Calculated properties

formula	symmetry	method	remark	effective mass of electrons [m_e]
Bi1 Br1 Ca4 Te2	I4/mmm, No. 139	GAM	doubtful	0.35